First-principles data

At the PW91 level, HfZr2TiN4 [Cm] shows a density of states N(E) averaged over approximately EF ± 0.4 eV of 0.303 states/eV per atom.
At the HSE06@PBE level, high-temperature tetragonal NbPO₅ shows a calculated lowest direct bandgap of 5.630 eV.